r2SCAN+U gives CaMnSiO4(OH) in P212121 an other spins edge below the valence band top of 1.88 eV and an other spins edge above the conduction band bottom of 1.46 eV.
r2SCAN+U gives Cd(VO)$_2$(PO$_4$)$_2$ in Fdd2 an other spins edge below the valence band top of 1.36 eV and an other spins edge above the conduction band bottom of 0.86 eV.
r2SCAN+U predicts that Rb2MnF6 in Fm-3m has an other spins edge below the valence band top of 0.26 eV and an other spins edge above the conduction band bottom of 0.69 eV.
r2SCAN+U predicts that Ca$_2$MnAl$_2$Si$_3$O$_{13}$ in P2$_1$/m has an other spins edge below the valence band top of 0.01 eV and an other spins edge above the conduction band bottom of 0.53 eV.